Formula & Symmetry & Case & Functional & Remark & Result \\
\hline
α-quartz SiO2 & P3221 & P on Si's site next to interstitial F, charge +1, spin 1/2, about C1 symmetry, nucleus: O with 2 Si at 1.60 to 1.63 Å, 2.41 Å from the atom with the most spin & PBEsol on HSE06 geometries & HSE06, which gave the structure, may spread the hole too far & isotropic ¹⁷O hyperfine coupling a -6.12 MHz; axial ¹⁷O hyperfine coupling b (A∥ = a + 2b) -6.07 MHz; quadrupole coupling eQVzz/h of ¹⁷O -4.71 MHz; net spin on the atom (in its Voronoi cell) 0.036 electrons \\
monoclinic HfO2 & - & nearest-neighbor Al_Hf–F_O pair, charge +1, spin 1/2, on the O site with 3 Hf at a mean 2.08 Å, about C1 symmetry, nucleus: O with 3 Hf at 2.05 to 2.15 Å, 2.67 Å from the atom with the most spin & DD-PBE0 on HSE06 geometries & a lower, rearranged state exists & isotropic ¹⁷O hyperfine coupling a -9.38 MHz; axial ¹⁷O hyperfine coupling b (A∥ = a + 2b) -11.7 MHz; net spin on the atom (in its Voronoi cell) 0.068 electrons \\
InGaZnO4 & P2/m, No. 10 & nearest-neighbor v_Zn–H_i pair, Ga and Zn ordered in rows, charge 0, spin 1/2, about C1 symmetry, nucleus: O with 2 Ga at 1.86 to 2.11 Å and 2 Zn at 2.03 Å, 2.69 Å from the atom with the most spin & r²SCAN on HSE06 geometries & this charge is never the stable one; in a test radical the isotropic part was over 25% off the all-electron value & isotropic ¹⁷O hyperfine coupling a -2.61 MHz; axial ¹⁷O hyperfine coupling b (A∥ = a + 2b) -7.67 MHz \\
α-Al2O3 & - & nearest-neighbor O_i–O_i pair, charge +2, spin 1, about C1 symmetry, nucleus: O with 1 O at 1.31 Å and 1 Al at 1.80 Å, part of the defect, 2.67 Å from the atom with the most spin & DD-PBE0 on HSE06 geometries & - & isotropic ¹⁷O hyperfine coupling a -17.9 MHz; axial ¹⁷O hyperfine coupling b (A∥ = a + 2b) -32.6 MHz; quadrupole coupling eQVzz/h of ¹⁷O -15.4 MHz; net spin on the atom (in its Voronoi cell) 0.342 electrons \\
monoclinic ZrO2 & P21/c & interstitial H next to interstitial O, charge 0, spin 1/2, about C1 symmetry, nucleus: O with 1 H at 0.97 Å and 3 Zr at 2.28 to 2.40 Å, part of the defect, 2.04 Å from the atom with the most spin & DFT-HSE06 & this charge is never the stable one & isotropic ¹⁷O hyperfine coupling a -78.2 MHz; axial ¹⁷O hyperfine coupling b (A∥ = a + 2b) -43.1 MHz; quadrupole coupling eQVzz/h of ¹⁷O 4.52 MHz; field-gradient asymmetry η 0.82; net spin on the atom (in its Voronoi cell) 0.239 electrons; net s spin on the atom (in its PAW sphere) 0.011 electrons \\
hafnon (HfSiO4) & - & point defect Si_Hf, charge +1, spin 1/2, about C1 symmetry, nucleus: O with 1 Si at 1.67 Å and 1 Hf at 2.15 Å, with the most spin & r²SCAN on HSE06 geometries & a lower, rearranged state exists; in a test radical the isotropic part was over 25% off the all-electron value & isotropic ¹⁷O hyperfine coupling a -80.0 MHz; axial ¹⁷O hyperfine coupling b (A∥ = a + 2b) -96.6 MHz \\